DFT results

1.3×10²¹ cm⁻³ O-doped SiC (polytype 4H, P63mc, C-site dopant fraction 2.78%), periodic array of neutral dopants, site beside 4 Si (quasi-cubic), at the undoped r2SCAN lattice, lowest competing form, site symmetry m
functional: r2SCAN meta-GGA
remark: not checked against measurements
energy relative to the preferred form with site symmetry m: 0.06 eV
avg. NN bond length at the O atom: 2.034 Å
shortest O nearest-neighbor distance: 1.681 Å
length of the longest bond between oxygen and its nearest neighbours: 2.430 Å
O displacement from the substitutional site: 0.71 Å